| Crystal | Space group | System | Theory | Total net spin on gallium atoms [electrons] | Total net spin on nitrogen atoms [electrons] |
|---|---|---|---|---|---|
| wurtzite GaN | P63mc | interstitial N, charge 0, spin 1/2, about Cs symmetry | HSE06 hybrid DFT | 0.07 | 0.93 |